DFT results

Q: What does GGA-PBEsol give for a neutral vacant Cd site in defect chalcopyrite cadmium gallium telluride (35-atom simulation cell) (remark: doubtful)?
A: The net spin magnetic moment per cell is 0.239 μ_B and the largest atomic spin magnetic moment is 0.020 μ_B.

Q: What does r²SCAN give for C replacing N (site 3 of 4) in alpha-germanium(IV) nitride (on 1 of 16 sublattice sites)?
A: The net spin magnetic moment per cell is 1 μ_B and the largest atomic spin magnetic moment is 0.469 μ_B.